{"formula": "MoZn₃", "sg": "Pm-3m, no. 221", "xc": "r²SCAN", "E_form [eV per atom]": -0.08}
{"formula": "Ba2LuIrO6", "sg": "Fm-3m", "xc": "r²SCAN", "bulk elastic modulus [GPa]": 158}
{"formula": "W₂Si(131) surface", "sg": "Fddd, no. 70", "xc": "r2SCAN+rVV10", "surface energy γ [J/m^2]": 3.24}
{"formula": "BiCu₃Se₄", "sg": "I-42m, no. 121", "xc": "Boltzmann equation in r2SCAN+rVV10", "wave-like tunneling fraction of the lattice thermal conductivity at 300 K from the Boltzmann transport equation with r2SCAN [%]": 4.71, "mean relative phonon linewidth at 300 K (dispersion-corrected r2SCAN) [%]": 2.7}